Simulation summary

| compound | symmetry | system | functional | remark | result |
|---|---|---|---|---|---|
| Cu (copper) | Fm-3m | Zr_Cu-H_i pair, supercell of 108 sites, pair distance 3.13 Å, 3 shared host neighbours, H with 6 neighbouring Cu | r²SCAN | not checked against measurements | binding energy (positive for attraction) -0.115 eV |
| Al (aluminum) | Fm-3m | Cu_Al-O_i pair, supercell size: 108 sites | RPBE on rescaled r2SCAN geometries | not checked against measurements; takes r2SCAN's k-mesh correction, which is too large for this functional; may not be converged with the k-mesh | maximum binding energy among the configurations examined (attraction positive) 0.034 eV |